* MoReS4 (No. 8), nanosheet, thickness of 2 layers: LDA work function 4.68 eV